{"formula": "KMgBi", "sg": "P4/nmm", "xc": "r²SCAN+rVV10", "magnetization M [Bohr magnetons per atom]": 0.00}